Simulation summary

compound	space group	case	theory	remark	lattice thermal conductivity in its best direction at 300 K by the Boltzmann equation in r2SCAN+U [W/(m K)]	mean lattice thermal conductivity with one isotope of each element at 300 K by the Boltzmann equation in r2SCAN+U [W/(m K)]	lattice thermal conductivity along a at 300 K by the Boltzmann equation in r2SCAN+U [W/(m K)]	lattice thermal conductivity along b at 300 K by the Boltzmann equation in r2SCAN+U [W/(m K)]	lattice thermal conductivity along c at 300 K by the Boltzmann equation in r2SCAN+U [W/(m K)]
Ti2VO4	C2/m, #12	temperature: 300	r²SCAN+U	without scattering by spins	22.12	19.21	13.92	20.90	21.70
MnVO4	Cmcm, #63	temperature: 300	r²SCAN+U	without scattering by spins	7.11	6.45	7.11	5.18	7.03